Computed values

At the HSE06 level, Mn on Si's site in 4H-SiC (P63mc) (4H polytype, charge 0, spin 3/2, on the hexagonal site of Si, about C3v symmetry, nucleus: C with 4 Si at 1.88 to 1.89 Å, 4.77 Å from the atom with the most spin, mean of 3 alike) (remark: may be spin-contaminated) shows an A(¹³C) principal value (smallest in magnitude) of 1.58 MHz, a principal ¹³C hyperfine coupling constant of intermediate magnitude of 1.70 MHz, an A(¹³C) principal value (largest in magnitude) of 2.23 MHz and a core spin-polarisation contribution to the ¹³C Fermi contact term of 0.07 MHz.

According to HSE06, substitutional oxygen (O$_{C}$) in C (Fd-3m, No. 227) (charge +1, spin 1/2, about C3v symmetry, nucleus: C with 4 C at 1.53 to 1.55 Å, 2.32 Å from the atom with the most spin, mean of 3 alike) has an A(¹³C) principal value (smallest in magnitude) of 34.6 MHz, a principal ¹³C hyperfine coupling constant of intermediate magnitude of 35.0 MHz, an A(¹³C) principal value (largest in magnitude) of 48.7 MHz and a core spin-polarisation contribution to the ¹³C Fermi contact term of -3.90 MHz.